Computed values

Nb4Ni5Sn5 (110) surface (I-4), no spin by r2SCAN meta-GGA => surface energy 1.77 J m⁻²
Bi3AsTe6 (Pm) by r2SCAN meta-GGA => formation energy from the elements -0.18 eV/atom